A Cl substitutional on C paired with a P substitutional on C (Cl$_\text{C}$–P$_\text{C}$) in 4H-SiC (space group P6$_3$mc) (4H polytype, charge 0, Cs symmetry, local vibrational mode: the 2nd highest of 3, in a phonon gap) was studied in HSE06 at r²SCAN's lattice (remark: its lab check passed, but had no case like this), where its ν$_{harm}$ equals 667 cm^-1. Ag on Ru's site in RuTi (space group Pm-3m) (rich limits set by the pure elements or spontaneous vacancies, ignoring other compounds) was studied in PBEsol on r²SCAN geometries (remark: not checked against measurements), where its solution energy of Ag under Ru-rich conditions, relative to bulk Ag equals 2.34 eV and its solution energy of Ag under Ti-rich conditions, relative to bulk Ag equals 0.83 eV. Within r²SCAN molecular dynamics, one impact of a neutral 50 eV Ar atom on ML MoS$_2$ (incidence angle 75° from the surface normal, impact parameters 1.18 and 0.63 Å to two top-layer S atoms, slab at 0 K) (remark: one trajectory, not a mean) is found to have a final KE of the retained atoms (t = 227 fs) of 2.35 eV, a change in potential energy ΔU at the end of the trajectory, t = 227 fs of 2.31 eV and an E$_{diss}$ (damping into the surrounding solid, end of the 227 fs run) of 0.53 eV. A Cl atom (bonded to Si, and to Si of the surface; Cl-Si 2.48 Å, Cl-surface Si 2.08 Å) of intact adsorbed Si2Cl6 on β-Si$_3$N$_4$ (0001) surface without adsorbates (θ = 0.67 nm⁻²) was studied in HSE06 ΔSCF on r²SCAN+rVV10 geometries (remark: not checked against measurements; the surface is metastable, as it has a lower form; partly dissociated, with a bond stretched by over 18%; at best metastable, as a reacted form is lower), where its chemical shift ΔE$_b$ of the chlorine 2p3/2 binding energy relative to chlorine bonded to silicon in Si$_2$Cl$_6$ vapour equals -0.99 eV. the gas-phase ligand exchange WBr5 + AlI3 → WBr4I + AlBrI2 was studied in collision-limit rate theory on CCSD(T)//ωB97X-D3(BJ) (remark: not checked against measurements; no saddle was found, and the real rate may be far lower; strong spin-orbit coupling is left out), where its upper limit to log₁₀ k at 100 °C (high-pressure limit, k in cm³ molecule⁻¹ s⁻¹) equals -9.8, its upper limit to log₁₀ k at 200 °C (high-pressure limit, k in cm³ molecule⁻¹ s⁻¹) equals -9.8, its upper limit to log₁₀ k at 300 °C (high-pressure limit, k in cm³ molecule⁻¹ s⁻¹) equals -9.8 and its upper limit to log₁₀ k at 400 °C (high-pressure limit, k in cm³ molecule⁻¹ s⁻¹) equals -9.7. A Ge substitutional on Al paired with a Zr substitutional on Al (Ge$_\text{Al}$–Zr$_\text{Al}$) in alpha-Al$_2$O$_3$ (space group R$\bar{3}$c) (lowest formation energy configuration for each q) was studied in hybrid DFT (HSE06) (remark: not checked against measurements), where its ΔE$_f$ (q = 0) at a hydrostatic volume change ΔV/V$_0$ = -1.5% equals 489 meV, its ΔE$_f$ (q = 0) at a hydrostatic volume change ΔV/V$_0$ = +1.5% equals -476 meV, its ΔE$_{form}$ (-2% biaxial strain, (001) plane, q = 0) equals 1154 meV, its ΔE$_{form}$ (+2% biaxial strain, (001) plane, q = 0) equals -1100 meV, its ΔE$_f$ (q = 0) at -1% strain under uniaxial stress along [100] equals 198 meV and its ΔE$_f$ (q = 0) at +1% strain under uniaxial stress along [100] equals -197 meV. The mean spectrum of 56 random O atoms in non-crystalline In-Zn oxide of metal composition In:Zn = 1:3 (no defects, spectrum broadened by 1 eV and calibrated in energy to the experimental ZnO peak) was studied in r²SCAN with a full core hole (remark: not checked against measurements; a learned potential made the glass), where its σ$_{peak}$ of the O K-edge absorption (single peak) equals 0.94 Mb. Within optB88-vdW//rev-vdW-DF2, Al(N(CH$_3$)$_2$)F$_2$(ads) on NiAl(100) with outermost Al layer (remark: the same calculation in rev-vdW-DF2 missed its lab check on binding energies) is found to have a harmonic free energy of adsorption at 10 Pa and 200 °C of -1.76 eV, a harmonic free energy of adsorption at 10 Pa and 300 °C of -1.47 eV and a harmonic free energy of adsorption at 10 Pa and 400 °C of -1.19 eV. Within rev-vdW-DF2, the hexagonal MoSi$_2$(10$\bar{1}$1) surface (Si-terminated) containing one Sb-on-Mo point defect at a depth of 1.2 Å (antimony relaxes away from the ideal site) (remark: metastable, as the impurity lies lower away from the site) is found to have a Sb height above the topmost atoms of the clean surface of 0.61 Å, an off-center displacement of Sb of 2.00 Å, a nearest Sb–Si separation of 2.65 Å, a nearest Sb–Mo separation of 3.21 Å, a Sb Bader charge of 0.02 e and a maximum displacement of the host atoms of 0.50 Å. Within r²SCAN+rVV10 on rev-vdW-DF2 geometries, an ordered monolayer of the thiol C8H18S (R-SH → RS* + H*, R = octyl, H* on a surface anion) on bare RuO2(110) (5.1 molecules per nm², 2 per cell) (remark: not checked against measurements; r2SCAN+rVV10's magnetism here may be an artefact; a packing that reacted further is lower, so the layer may not last; without spin, though the layer may be magnetic) is found to have an energy of reaction per attached molecule starting from the unfunctionalised substrate and the gas (negative if downhill) of -2.56 eV. Within HISS, interstitial hydrogen near the SiO$_2$-on-Si$_{0.75}$Ge$_{0.25}$(001) interface, Si$_{0.75}$Ge$_{0.25}$ strained to Si (0.9 Å into the amorphous SiO2 from interface 2, bonded to 1 O at charge +1, bonded to 1 Si at charge -1, Fermi level at the VBM of Si0.75Ge0.25, against H2 molecules) (remark: one site in one model; its rebonding leaves an atom further out short of a bond; not checked against measurements) is found to have a ΔE$_f$, charge state 0 of 1.37 eV. A primary knock-on nitrogen atom in Si$_2$N$_2$O (sinoite (c < b < a), bonded to 3 Si, 200-atom model, 0 K, kick ~3° from [100], 59° from aiming at a bonded neighbour, trajectory line 1.1 Å from the O atom 2.5 Å ahead, 18.8 eV knock-on, one trajectory) was studied in RPBE on r²SCAN geometries (remark: not checked against measurements), where its stored energy of the relaxed damage equals 9.56 eV. An O atom (bonded to 3 Ga at 1.84 to 1.93 Å) (the higher in coupling of 2 such) in a-Ga$_2$O$_3$ (undefected host, quenched structure no. 7) was studied in LAK on r²SCAN geometries (remark: such values missed their lab check; a learned potential made the glass), where its electric quadrupole coupling constant C_Q of the O-17 nucleus equals 5.36 MHz. Within r²SCAN + Landauer transport, interstitial F at the 52.2° Σ75 asymmetric GB in bcc Mo with (3 $\bar{4}$ 0)/(2 $\bar{1}$1 10) planes (MLIP stability rank 117/129 (rank 1 most stable), solute coverage 0.67 atoms/nm²) (remark: this method missed its lab check on pure metals' clean boundaries) is found to have a segregation-induced change in GB specific resistance of 0.048 fΩ m², a RA product of 0.993 fΩ m², a mean electron reflectivity seen from the (3 $\bar{4}$ 0) grain of 54.3 %, a mean electron reflectivity seen from the (2 $\bar{1}$1 10) grain of 53.5 % and a G/A (Landauer) of 0.5429 ×10¹⁵ S/m². the Si–H bond-breaking reaction of the model silicon cluster Si(SiH$_3$)$_3$-H with water in the aqueous phase (1 M etchant, no further explicit water, direct path not via an adduct) was studied in ωB97M-V/C-PCM//B3LYP-D4 (remark: this method missed its lab check), where its activation free energy at 25 °C (largest rise from the reactants or any earlier minimum) equals 188.3 kJ/mol and its base-10 logarithm of the per-bond Eyring rate (s⁻¹) in neat water at 25 °C equals -20.2. A Pb substitutional on Zn (Pb$_\text{Zn}$) in B4 ZnO (total magnetization (μB): 1 for q = +1, 0 for q = 0) was studied in DFT (r2SCAN) (remark: such values missed their lab check), where its E$_{rel}$ (q = +1, from the q = 0 geometry) equals 0.61 eV, its mean number of phonons emitted (Huang–Rhys factor) on relaxing in charge state +1 from the charge 0 geometry equals 15, its ħω_eff, charge state q = +1, along the +1/0 configuration coordinate equals 34 meV, its E$_{rel}$ (q = 0, from the q = +1 geometry) equals 0.58 eV, its mean number of phonons emitted (Huang–Rhys factor) on relaxing in charge state 0 from the charge +1 geometry equals 15 and its ħω_eff, charge state q = 0, along the +1/0 configuration coordinate equals 31 meV. a free-standing Hf$_{0.5}$Zr$_{0.5}$O$_2$ slab (parent phase: polar orthorhombic Pca21, orientation: (100), cation layers: 6) (polar axis c, Hf and Zr in alternate planes, 1×2 cell, bare, doped with 1 Ta for Hf and 1 N for O per 51 Å² cell, dopants in the outermost cation layer at the face with the lower vacuum level before doping) was studied in one-shot HSE06 on r²SCAN+rVV10 orbitals and geometries (remark: the same calculation in r2SCAN+rVV10 missed its lab check; the doped film is only metastable; the doped film is only metastable with the dopants in the middle), where its E$_{seg}$ relative to the middle of the film (negative means favorable) equals -0.683 eV per Ta. Within rev-vdW-DF2, Ir(hfac)(CO)2 adsorbed on Ir(211) precovered with 5.5 H per nm² (1.82 nm² cell, hfac: hexafluoroacetylacetonate) is found to have an Ir–O bond distance in the adsorbate of 2.26 Å and a maximum C-F bond length within the adsorbate of 1.36 Å. A Ge substitutional paired with a N substitutional (Ge$_\text{C}$–N$_\text{C}$) in C (space group Fd$\bar{3}$m) (lowest formation energy configuration for each q) was studied in DD-r²SCAN, where its lowest eigenvalue of the elastic dipole tensor in charge state +1, with the Fermi level at the VBM (positive for lattice expansion) equals 28.3 eV, its elastic dipole tensor, middle principal component, q = +1, E$_F$ at VBM, positive if the defect expands the lattice equals 31.6 eV and its most positive principal value of the elastic dipole tensor for charge state +1, Fermi level pinned at the VBM (positive for an expansive defect) equals 31.6 eV. The reaction Si-H + HCl → Si-Cl + H2 of one molecule with one Si-H bond in Si-rich hydrogenated amorphous silicon nitride (a-SiN:H, 13 at.% H, Si$_{52}$N$_{56}$H$_{16}$ supercell) (cleavage of one typical 1.48 Å bond between the attacked Si (bonded to 1 H, 3 N) and H (bonded to 1 Si)) was studied in transition-state theory on r²SCAN+rVV10 (remark: not checked against measurements; the glass is a bond-switching model; may be several orders of magnitude too high; no tunnelling or back reaction), where its log10 of the rate constant in s⁻¹ from the pre-reaction complex at 25 °C equals -15.9 and its base-10 logarithm of the per-bond reaction rate in s⁻¹ under equilibrium with the gas phase (p = 1 bar, T = 25 °C) equals -16.3. single-atom Pt on monolayer h-BN was studied in DFT (PBEsol) (remark: the same calculation in r2SCAN+rVV10 missed its lab check on metal adatoms), where its adsorption energy relative to the free atom (negative = bound) equals -2.096 eV. Within r²SCAN with HSE06 band edges, an Y substitutional on Al (Y$_\text{Al}$) in GaAl$_3$P$_4$ (space group P$\bar{4}$3m) (ordered compound, μ$_i$ set to the pure elements) (remark: not checked against measurements) is found to have a formation energy (E$_F$ = E$_g$/2) of 0.10 eV and a defect charge state q (E$_F$ at midgap) of 0.00 e. Within DFT (r2SCAN), a Ga atom (bonded to 4 O; 3.29 Å from the defect) at interstitial H (charge -1; as H on metal; nearest metals Ga at 1.7 Å, In at 1.9 Å, Zn at 2.8 Å, Zn at 2.9 Å and Zn at 3.2 Å) in a-InGaZnO (In:Ga:Zn = 1:1:2) (remark: such values missed their lab check; a learned potential made the glass; usually not the lowest form at this charge; the sign means little, as η is near 1) is found to have a ⁷¹Ga QCC (C_Q) of 15.3 MHz and a quadrupole asymmetry parameter η of 0.96. diffusion of the Si vacancy along the coincidence interface of tetragonal MoSi2(110) with Si-terminated 3C-SiC(111) (4:9 heterointerface supercell, azimuthal angle 0.1°, misfit strain of -2% and -2.3% accommodated in SiC) was studied in DFT (r2SCAN) (remark: this method missed its lab check; an idealized interface), where its energy change on moving the defect from bulk MoSi$_2$ to the boundary (negative if energetically favourable) equals -0.69 eV. The Au interstitial (Au$_\text{i}$) in wurtzite GaN (space group P6$_3$mc) (charge +2, spin 1/2, about Cs symmetry, nucleus: Ga with 4 N at 1.94 to 1.96 Å, 3.24 Å from the atom with the most spin) was studied in r²SCAN on HSE06 geometries, where its nuclear quadrupole coupling constant (NQCC) of gallium-69 equals 2.81 MHz and its spin density integrated over the atom's Voronoi cell equals -0.001 electrons. Within rev-vdW-DF2, the reaction CoCp(CO)2* → Co(cyclo[CCHCHCHCH])(CO)2* + H* on Si-terminated CoSi2(111) precovered with 6.1 Co per nm² (1.49 nm² cell) is found to have a r(C···H) of the scissile bond in the transition structure of 1.63 Å, an imaginary frequency of the transition state (magnitude, rigid slab) of 600 cm^-1, a Bader charge on the adsorbate in the transition state (net) of -0.66 e and a ZPVE correction to the forward barrier height of -0.12 eV. The band of the rock of CH3 bonded to C (4 modes per cell) at the reacting site after the step ZnEt* → Zn* + Et* (earlier: ZnEt2 dissociates at its bond to Et) on clean Ru(0001) surface (in-plane cell area of 1.0 nm²) was studied in r²SCAN+rVV10 (remark: such values missed their lab check in r2SCAN+rVV10; the product may have lower forms), where its lowest harmonic frequency in the band equals 989 cm^-1 and its highest harmonic normal-mode frequency within the band equals 1000 cm^-1. Si_C near the SiO$_2$/4H-SiC heterointerface, model 3 with both polar faces (5.8 Å into the 4H-SiC from interface 2, the C face, (000-1), of 4H-SiC against SiO2, at a site bonded to 4 Si, Fermi level at the VBM of 4H-SiC, against Si and graphite) was studied in hybrid DFT (HSE06) (remark: one site in one model; not checked against measurements), where its ΔE$_f$, charge state +2 equals 4.35 eV, its ΔE$_f$, charge state +1 equals 4.11 eV and its ΔE$_f$, charge state 0 equals 4.44 eV. Within r²SCAN+rVV10, SiH2(NHtBu)2 adsorbed on bare Pd(111) (coverage 0.61 per nm², reacted: split into SiC8H20N2 (on Pd) and 2 × H (on Pd), 2 Si-H bonds opened) (remark: this method missed its lab check) is found to have a reactive adsorption energy relative to the gas-phase molecule (negative = exothermic) of -4.48 eV. An In atom (bonded to 6 O; 3.28 Å from the defect) at an O vacancy holding two H (charge +2; as one H on metal and a hydroxyl; the missing O was bonded to 2 In and 2 Ga; nearest metals Ga at 1.7 Å, In at 2.3 Å, In at 2.4 Å, Ga at 2.6 Å and In at 3.5 Å) in a-InGaZnO (In:Ga:Zn = 3:2:1) was studied in HSE06 on r²SCAN geometries (remark: such values missed their lab check, which had only other elements; a learned potential made the glass), where its ¹¹⁵In quadrupole coupling C_Q (eQV_zz/h) equals 225 MHz. Within hybrid DFT (HSE06), a Sn substitutional on In paired with a missing Zn atom (Sn$_\text{In}$–v$_\text{Zn}$) in InGaZnO$_4$ (space group P2/m) (ordered cation arrangement, at the In site with 6 O nearest neighbours, mean distance 2.19 Å, net magnetization 1 μB in charge state 0 and 0 μB in charge state -1) (remark: one charge is never the lowest (negative U); the carrier changes its orbital on the way; from an extrapolated curve; such barriers missed their lab check, and real ones can be far lower) is found to have a classical hole trapping barrier from configuration-coordinate potential energy curves, defect charge -1 before capture of 0.01 eV. Interstitial Cr in ZnTe (space group F-43m) (with the pure elements as reservoirs) was studied in hybrid DFT (HSE06) (remark: a lower state may be missing; the guest may have taken a host atom's site; a hybrid suits this metal reservoir poorly; not checked against measurements), where its E$_f$(q = -1, E$_F$ = E$_{VBM}$) equals 4.32 eV.